DFT (PBEsol) run on MnNi5 (space group C2/m) finished: D_calc = 9.071 g/cm³, average nearest-neighbor distance ⟨dNN⟩ = 2.449 angstrom, unit-cell edge length a = 10.70 angstrom, cell length b = 2.480 angstrom, lattice parameter c = 4.945 angstrom, lattice parameter β (conventional cell) = 103.5 deg
DFT (r2SCAN) run on ordered Mg0.25Cd0.75S0.75Te0.25 (space group P3m1) finished: D_calc = 4.492 g/cm³, average nearest-neighbor distance ⟨dNN⟩ = 2.561 angstrom, unit-cell edge length a = 4.245 angstrom, lattice parameter c = 27.72 angstrom, mean bond length between the Cd site and its 4 nearest neighbours = 2.625 angstrom